DFT (LDA) run on nickel diantimonide (NiSb2) in #58, (010) surface, 6.3 Å thick layer finished: electronic density of states near the Fermi level (within about 0.2 eV) = 0.880 states/eV per atom
DFT (LDA) run on ordered Si2.5Ge1.5C(100) in #119, 7.1 Å thick layer finished: electronic density of states near the Fermi level (within about 0.2 eV) = 0.223 states/eV per atom
DFT-PBE run on GaInNAs in #156 finished: electronic density of states near the Fermi level (within about 0.2 eV) = 0.308 states/eV per atom
DFT (LDA) run on RuCoNiAl intermetallic in #216 finished: electronic density of states near the Fermi level (within about 0.2 eV) = 1.182 states/eV per atom, mean Fermi velocity ⟨v_F⟩ = 1.815 10⁵ m/s, electron spin polarization in an energy window around E_F = 14.54 %, largest local spin magnetic moment μ_spin = 0.824 Bohr magnetons
WC run on barium magnesium silicide (BaMgSi) in #129, (100) surface, 11.5 Å thick layer finished: electronic density of states near the Fermi level (within about 0.2 eV) = 0.299 states/eV per atom
DFT (r2SCAN) run on tellurium (Te) in #221, (001) surface, 6.4 Å thick layer finished: electronic density of states near the Fermi level (within about 0.2 eV) = 0.739 states/eV per atom
DFT-PBEsol run on RuPt4 intermetallic in #139, (110) surface, 5.9 Å thick layer finished: electronic density of states near the Fermi level (within about 0.2 eV) = 1.587 states/eV per atom
DFT (LDA) run on TiVGe2Si2 in C2, (100) surface, 6.2 Å film finished: electronic density of states near the Fermi level (within about 0.2 eV) = 0.690 states/eV per atom